Computed values

| formula | symmetry | system | method | remark | result |
|---|---|---|---|---|---|
| diamond cubic Si | Fd-3m | Au on Si's site, charge +1, spin 1, about Cs symmetry, nucleus: Si with 4 Si at 2.35 to 2.36 Å, 5.94 Å from the atom with the most spin, mean of 2 alike | PBEsol on HSE06 geometries | the ground state is unsure | net spin on the atom (in its Voronoi cell) 0.032 electrons |
| MoSi2 | I4/mmm | randomly placed Si vacancies, 3.2 per 100 lattice sites, or 5% of the Si sites, atoms at rest, averaged over directions | PBEsol + Kubo-Greenwood | not checked against measurements; the host has few or slow carriers, so it may be off severalfold | residual resistivity 140 μΩ cm; residual resistivity per defect concentration 44 μΩ cm per % of sites |
| AlMe2Cl adsorbed on hydroxylated α-Al2O3(1-102), with 4.1 terminal OH and 4.1 bridging OH per nm² | - | coverage 0.82 × 10¹⁴ cm⁻², molecular state | RPBE-D3//r2SCAN+rVV10 | not checked against measurements | adsorption energy (against half a free [AlMe2Cl]2 molecule) -1.46 eV |
| Lu5Si3C | P6_3/mcm | geometry optimized at the r²SCAN level | LAK | - | ballistic conductance per area (across the (0001) plane) 0.395 ×10¹⁵ S/m²; ballistic conductance per area (across the (10-10) plane) 0.175 ×10¹⁵ S/m²; ballistic conductance per area (across the (11-20) plane) 0.174 ×10¹⁵ S/m²; ballistic conductance per area (across the (10-11) plane) 0.324 ×10¹⁵ S/m² |
| perovskite (SrTiO3)_8 containing 4 Sr-site La and 4 Ti-site Al | - | one quasi-random cell, stress-free, space group Cc | r2SCAN+rVV10 | not checked against measurements | effective coordination number of La 10.9; largest displacement of La from its ideal site 0.13 Å; mean bond length of Ti 1.939 Å; shortest bond of Ti 1.904 Å; effective coordination number of Ti 6; largest displacement of Ti from its ideal site 0.04 Å |
| amorphous InGaZnO4 surface at a coverage of 6.9 OH per nm² | - | Hf atom (in C6H18HfN3; bonded to 3 N, and to 2 O of the surface) of the adsorbed product of the step O-H* + Hf(NMe2)4 → O-Hf(NMe2)3* + HNMe2, at a coverage of 0.86/nm² | r2SCAN ΔSCF on r2SCAN+rVV10 geometries | not checked against measurements; one small patch, and a learned potential made the glass; the surface is metastable, as it has a lower form; the product may have lower forms; less sure for a transition metal in a compound | core-level Hf 4f7/2 binding-energy shift (relative to Hf bonded to 4 N in gaseous Hf(NMe2)4) 0.07 eV; initial-state part of the Hf 4f7/2 shift (relative to Hf bonded to 4 N in gaseous Hf(NMe2)4) 0.79 eV; final-state (screening) part of the Hf 4f7/2 shift (relative to Hf bonded to 4 N in gaseous Hf(NMe2)4) -0.72 eV |
| Al2O3/In0.5Ga0.5As(001) with the substrate ending in a cation plane | - | As atom (bonded to 2 Ga at 2.44 to 2.48 Å and 2 In at 2.60 to 2.64 Å; 2.1 Å into the In0.5Ga0.5As from the interface) in a stack | HSE06 ΔSCF | atoms' shifts narrowly missed their lab check; one small model of the interface; the alloy is an ordered stand-in | core-level As 3d binding-energy shift (relative to the mean line inside the In0.5Ga0.5As) -0.28 eV |
| gas-phase LuF homolysis to Lu and F | - | - | CCSD(T)//ωB97X-D3(BJ) | not checked against measurements; includes a large, rough spin-orbit shift; an atom's spin-orbit lowering may be too small | bond dissociation energy at 0 K 7.37 eV |
| the gas-phase ligand exchange Rh(acac)(cod) + SiH2Cl2 → Rh(cod)Cl + SiH2ClOC(CH3)(CHC(CH3)(O)) | - | acac: acetylacetonate, cod: 1,5-cyclooctadiene | ωB97X-D3(BJ) | - | Rh-Cl distance (new bond in the first product) 2.27 Å; Rh-Cl Mayer bond order (new bond in the first product) 0.83; Hirshfeld charge on the Rh in the first product 0.36 e; Si-O distance (new bond in the second product) 1.72 Å; Si-O Mayer bond order (new bond in the second product) 1.38; Hirshfeld charge on the Si in the second product 0.35 e |
| NH* on Ir(211) | - | cell cross-section 1.09 nm^2 | RPBE//rev-vdW-DF2 | - | mean formation energy per adsorbate (0.9 per nm², against NH3(g) and H2(g)) -0.05 eV; mean formation energy per adsorbate (3.7 per nm², against NH3(g) and H2(g)) 0.24 eV; mean formation energy per adsorbate (5.5 per nm², against NH3(g) and H2(g)) 0.46 eV; mean formation energy per adsorbate (7.3 per nm², against NH3(g) and H2(g)) 0.63 eV; mean formation energy per adsorbate (9.1 per nm², against NH3(g) and H2(g)) 0.76 eV; mean formation energy per adsorbate (11.0 per nm², against NH3(g) and H2(g)) 0.88 eV |
| AlN | - | substitutional Se impurity at the N site | DD-RSH-CAM | a further charge may be stable; this method missed its lab check | highest stable charge 1 e; lowest stable charge 0.00 e |
| amorphous multicomponent oxide with In, Ga and Zn cations in a mole ratio of 5:1:6 | - | hydroxyl's O at an O vacancy holding two H (charge +2) | r2SCAN ΔSCF | a learned potential made the glass; some sites include a lasting rearrangement of the glass | scatter (1σ) of the core-level O 1s binding-energy shift (over 4 sites) 0.34 eV |
| rhombohedral YOF | R-3m | substitutional B impurity at the O site | r²SCAN | this charge state isn't settled | distance from the B atom to its nearest neighbour, O (charge +5) 1.35 Å; displacement of the B atom from the lattice site (charge +5) 1.06 Å; distance from the B atom to its nearest neighbour, O (charge +3) 1.41 Å; displacement of the B atom from the lattice site (charge +3) 1.10 Å; distance from the B atom to its nearest neighbour, O (charge +1) 1.46 Å; displacement of the B atom from the lattice site (charge +1) 0.65 Å |
| cation–anion codoped Pca2₁ ZrO2 (Gd on 6.25% of cation sites, F on 3.12% of anion sites) | - | fully relaxed, single Zr30Gd2O62F2 SQS | r²SCAN | not checked against measurements | mean optical permittivity 4.92 |
| amorphous porous organosilicate (SiCOH) with a 2:3 molar ratio of methyl groups to silicon (Si27C18O45H54 structural model) | - | reaction Si-O + NH3 → Si-NH2 + H-O of one molecule with one Si-O bond, for one representative 1.62 Å Si–O bond, attacked Si coordinated by 3 O and 1 C, leaving O by 2 Si, Si–O–Si angle 152° | r2SCAN+rVV10 | this method missed its lab check on reaction energies; the glass is a bond-switching model | free energy of reaction (each gas at 1 bar, 25 °C) 1.05 eV; free energy of reaction (each gas at 1 bar, 400 °C) 1.65 eV; free energy of reaction (each gas at 1 bar, 900 °C) 2.41 eV |
| loss of one H atom from adsorbed SiHF3 to the Rh(111) surface, leaving SiF3* and H* | - | - | r2SCAN+rVV10//rev-vdW-DF2 | not checked against measurements; the slab's lower magnetic state isn't used | reaction energy (each species adsorbed separately) -1.57 eV |
| gas-phase ion-pair formation e⁻ + Rh(EtCp)(cod) → Rh(EtCp)⁻ + cod⁺ + e⁻ | - | cod: 1,5-cyclooctadiene | PBE0-D3(BJ)//ωB97X-D3(BJ) | not checked against measurements; the double hybrid and the other functionals disagree | thermochemical threshold energy at 0 K 11.40 eV |
| isolated Al adatom at a close-packed step of the Al(100) surface | - | - | transition-state theory on PBEsol with r2SCAN+rVV10's prefactor | the same calculation in r2SCAN+rVV10 missed its lab check on barriers | rate per path of hopping on the terrace (25 °C) 1700 s⁻¹; rate per path of hopping on the terrace (100 °C) 150000 s⁻¹; rate per path of hopping on the terrace (250 °C) 2.4e+07 s⁻¹; rate per path of hopping on the terrace (400 °C) 4.2e+08 s⁻¹ |
| gaseous GeHI | - | name: iodogermylene | binary-encounter-Bethe (BEB) theory on Hartree-Fock orbitals with an ωB97M-V threshold | not checked against measurements | total electron-impact ionization cross section at 70 eV 9.56 Å²; total electron-impact ionization cross section at 100 eV 8.61 Å²; total electron-impact ionization cross section at 200 eV 6.12 Å²; total electron-impact ionization cross section at 500 eV 3.30 Å²; total electron-impact ionization cross section at 1000 eV 1.93 Å² |
| Zn atom inserted into amorphous MgAl2O4 | - | q = +2, midgap Fermi level, mean over the most stable site in each supercell | DD-PBE0 on r2SCAN geometries | not checked against measurements; a learned potential made the glass | solution energy (against a free Zn atom) -1.63 eV |
| HF2⁻-induced splitting of the Si–N bond of the water-solvated silicon nitride cluster Si(OH)3-N(SiH3)2 | - | 1 M etchant, 3 more waters treated explicitly, associative channel | B3LYP-D4/C-PCM | this method missed its lab check; ωB97M-V's Si-N barriers are far below those from measured etch rates | Gibbs energy rise at 25 °C (between the two points that set ωB97M-V's barrier) 77.5 kJ/mol |
| amorphous indium zinc oxide with an atomic In:Zn ratio of 1:3 | - | O atom (bonded to 2 In and 2 Zn; 3.36 Å from the defect) at an O vacancy (charge +2; the missing O was bonded to 2 In and 2 Zn; nearest metals In at 1.6 Å, Zn at 2.8 Å, In at 2.8 Å, Zn at 3.2 Å and Zn at 3.2 Å) | r²SCAN | such values missed their lab check; a learned potential made the glass; includes a lasting rearrangement of the glass | quadrupole coupling C_Q of ¹⁷O -2.40 MHz; field-gradient asymmetry η 0.59 |
| a free-standing (011) film of 8 cation layers cut from polar orthorhombic (Pca21) ZrO2 | - | polar axis c, 1×2 cell, with 1 × (O²⁻ added on the positive face and O²⁻ taken off on the negative face) per 76 Å² cell | r2SCAN+rVV10 | not checked against measurements | mean bond length of O bound to 2 cations (at the polarization's positive face) 2.02 Å; mean Bader charge of O bound to 2 cations (at the polarization's positive face) -1.29 e; mean bond length of O bound to 3 cations (at the polarization's positive face) 2.15 Å; mean Bader charge of O bound to 3 cations (at the polarization's positive face) -1.31 e |
| product complex for the gas-phase protonolysis reaction RhCl3 + HI → RhCl2I + HCl | - | spin singlet | ωB97M-V//ωB97X-D3(BJ) | not checked against measurements; a ground state's spin is unsure | enthalpy at 298 K relative to the separated reactants -101.0 kJ/mol |